Calculated properties

| compound | symmetry | functional | D(E) averaged from about 0.2 eV below to about 0.2 eV above EF [states/eV per atom] | mean Fermi speed [10⁵ m/s] |
|---|---|---|---|---|
| TaMn | Pm-3m | LDA | 0.286 | 6.229 |